BaGeTeO6 in P312, Cr replacing Te (Cr_Te) | HSE06 | (2-/4-) thermodynamic transition level above the valence band edge 4.71 eV | (2-/4-) thermodynamic transition level below the conduction band edge 0.31 eV